Simulation summary

Formula  Space group  Theory  Result
Sr(VO)2(PO4)2·4H2O  Cc  r²SCAN+U  number of electrons in occupied 3d states per V atom 3.0; band center ε_3d − E_VBM of occupied V states -3.45 eV; number of electrons in occupied 1s states per H atom 0.4; band center ε_1s − E_VBM of occupied H states -8.56 eV; number of electrons in occupied 3p states per P atom 1.0; band center ε_3p − E_VBM of occupied P states -6.56 eV
ScCu2Au8  C2/m  r2SCAN meta-GGA  orbital-resolved DOS at EF for Sc 3d (eV⁻¹ per Sc atom) 0.63; orbital-resolved DOS at EF for Cu 3d (eV⁻¹ per Cu atom) 0.099; orbital-resolved DOS at EF for Au 5d (eV⁻¹ per Au atom) 0.066
tetragonal BaScHS₂  P4/mmm  r2SCAN meta-GGA  electron effective mass 0.52 m_e
TiW  P21/m  r2SCAN meta-GGA  shortest W–W bond length 2.70 Å; shortest Ti–Ti bond length 2.75 Å
monoclinic Sr₂Ni₂Ge₂N  C2/m  r2SCAN meta-GGA  heat of formation -0.57 eV per atom
rhombohedral Mn₆TaO₁₂  R-3  r²SCAN+U  mass per unit volume 5.78 g cm⁻³
tetragonal BaLa₅Te₈  I-4  r²SCAN+rVV10  maximum ρλ over the transport axes 53.1 ×10⁻¹⁶ Ω m²
orthorhombic ErRh₃Si₂  Imma  r2SCAN meta-GGA  elastic stiffness constant C11 398 GPa; elastic stiffness constant C12 114 GPa; elastic stiffness constant C13 125 GPa; elastic stiffness constant C22 330 GPa; elastic stiffness constant C23 94.3 GPa; elastic stiffness constant C33 318 GPa
CsLi2F3  Cmcm  HSE06 hybrid DFT  calculated minimum vertical gap between the valence and conduction bands 8.80 eV; calculated band gap with SOC 8.79 eV
monoclinic Mg₃ZnBi  P2₁/m  r2SCAN meta-GGA  bandwidth of hyperbolic dispersion 0.00 eV; mean imaginary part of the interband dielectric function from 800 to 2500 nm 35
monoclinic Ba₃CoTc₂O₉  C2/m  r²SCAN+U  atomic volume 13.1 Å³/atom
orthorhombic Hg₂PCl  Pmma  r²SCAN+rVV10  EFG Vzz (P) 1.99 ×10²¹ V/m²; EFG asymmetry parameter η at the P site 0.28; EFG Vzz (Cl) 7.63 ×10²¹ V/m²; EFG asymmetry parameter η at the Cl site 0.37; Cl NQCC (absolute value) 15.1 MHz; highest ν_NQR(Cl) 7.70 MHz
orthorhombic Hf₅TaFe₆  Cmmm  r2SCAN meta-GGA  average Bader volume per Hf atom 13.8 Å³; average Bader volume per Ta atom 15.6 Å³; average Bader volume per Fe atom 16.4 Å³
RuV3S6  P6322  r2SCAN meta-GGA  unscreened plasma frequency 0.53 eV; rms Fermi velocity ⟨v_F²⟩^(1/2) 1.10 ×10⁵ m/s; figure of merit ρ0λ 213 ×10⁻¹⁶ Ω m²; lowest free-carrier plasma energy 0.50 eV; max. plasma freq. 0.59 eV; figure of merit ρλ along the optimal transport axis 180 ×10⁻¹⁶ Ω m²
monoclinic Nb₂NiAs  P2₁/m  r2SCAN meta-GGA  elastic stiffness constant C46 -20.1 GPa
orthorhombic LaRuCu  Imma  r2SCAN meta-GGA  atomic volume 18.1 Å³/atom